β-Ga₂O₃ (space group C2/m) doped with 1.6×10²¹ cm⁻³ V (4.17% substitution on the Ga sublattice), periodically repeated neutral dopants, site with 6 O neighbors and point symmetry m, r2SCAN lattice constants of the pristine host, no SOC; TASK on r²SCAN geometries (remark: not checked against measurements); average energy above EV of the second-lowest minority-spin V d-derived level in the CB 6.77 eV; lower band edge of the second-lowest V d minority-spin level in the CB above the VB edge 6.15 eV; upper limit of the second-lowest minority-spin vanadium d level inside the conduction band, above the VBM 8.14 eV; occupied fraction of the second-lowest minority-spin V d-like level in the CB 0.0 %; on-site V weight of the 2nd-lowest minority-spin V d state in the CB 59 %